## MgLa4V3O12 in P-1, no. 2
DFT-r2SCAN results
largest spin moment on one atom: 1.800 μB

## CrTaO4 in Cmmm, no. 65, -3% biaxial strain in the (001) plane
DFT-r2SCAN results
largest spin moment on one atom: 2.850 μB

## FeTaO4 in Cmmm
LDA+U results
remark: not the ground state
largest spin moment on one atom: 4.141 μB
observed: FeTaO4 (P42/mnm): ordered moment 2.96 μB (for Fe, 77 K)

## NaFeO2 in C2/m, no. 12
DFT-PBEsol results
largest spin moment on one atom: 3.631 μB
observed: NaFeO2 (β, Pna21): ordered moment 4.2 μB (for Fe, 290 K)

## RbCuFeO2 in C2/m, no. 12
DFT-r2SCAN results
largest spin moment on one atom: 3.500 μB

## Mn3TeO6 in R-3, no. 148, -2.25% biaxial strain in the (11-20) plane
DFT-PBEsol results
remark: not the ground state
largest spin moment on one atom: 4.430 μB
energy relative to the unstrained cell: 7.580 meV/atom
mean in-plane stress, positive in tension: -4.432 GPa

## Ag2VSiO5 in P4/nmm, no. 129
PBE+U results
largest spin moment on one atom: 1.060 μB

## CaCo10Ga3C in Fmm2, no. 42
DFT-PBE results
largest spin moment on one atom: 1.750 μB

## GdAgSSe in I41md
DFT-PBEsol results
largest spin moment on one atom: 6.745 μB

## MnSe in P6_3/mmc, no. 194
DFT (LDA) results
largest spin moment on one atom: 2.741 μB
shear modulus (Hill average): 39.48 GPa
Young's modulus (Hill average): 98.65 GPa
Poisson's ratio (Hill average): 0.249
longitudinal speed of sound in a polycrystal: 4.292 km/s
transverse speed of sound in a polycrystal: 2.479 km/s

## PbCu3Cr4O12 in R-3, no. 148
PBE+U results
largest spin moment on one atom: 2.820 μB

## NbVO4 in Cmmm, no. 65, +2.25% uniaxial strain along [001]
DFT-HSE06 results
largest spin moment on one atom: 1.848 μB

## La2Mn2Ni in Cmce, no. 64
DFT-PBE results
largest spin moment on one atom: 2.890 μB

## Sr2LaRuO6 in R-3, no. 148, +3% biaxial strain in the (11-20) plane
PBE0@PBE results
largest spin moment on one atom: 2.031 μB

## FePt3Pd2 in Pmmm, no. 47
DFT-PBE results
largest spin moment on one atom: 3.096 μB

## Na2Cu2MoO6 in C2, no. 5
DFT-PBEsol results
largest spin moment on one atom: 0.524 μB